First-principles data

According to PBE, Sc2TiSiO7 [Cm, #8] (remark: doubtful) has an average electron effective mass of 3.17 m_e. At the optB88-vdW level, a neutral As-on-In antisite in ordered Pt5InAs0.5P0.5 [Pmmm, #47] (28-site supercell, all Δμ = 0 relative to the elemental phases) (remark: doubtful: it includes the strain energy of another functional's geometry) shows a formation energy E_f of 1.81 eV. According to MACE-MPA-0 (machine-learned potential), CdCoO2 [R-3m, #166] has a Hill-averaged shear modulus GH of 61.95 GPa, a Young's modulus (Voigt–Reuss–Hill average) of 163.8 GPa, an elastic constant C11 of 226.2 GPa, an elastic constant C12 of 109.0 GPa, an elastic constant C13 of 109.8 GPa and an elastic constant C33 of 273.6 GPa. According to PBE, the (11-20) surface of BiSb [R3m] (8.9 Å film) has a CBM depth below vacuum of 4.05 eV.